First-principles data

(1 1 0) tetragonal MnFePtCo surface in No. 99, 8.0 Å slab by optB86b-vdW => work function 5.0 eV
Zr5C2N3 in C2/m, (100) surface, 7.3 Å film by r2SCAN => work function 2.5 eV
AuCuSb2, (10-10) film, about 11 Å thick, with Ag for the outermost Sb by PBE+D3 => work function 4.5 eV
(0 0 1) B1 zirconium nitride surface, 9.1 Å slab by PBEsol => work function 2.2 eV; vs experiment: ZrN (Fm-3m): work function 3.9 eV